{"formula": "zinc-blende GaAs", "case": "zirconium-for-gallium substitution, defect charge of +1", "xc": "r2SCAN", "Zr off-site displacement Δr [Å]": 0.00}